DFT results

Crystal & Symmetry & Theory & Formation energy from the elements [eV/atom] \\
\hline
ScInN2 & Pmmn & PBEsol & -0.94 \\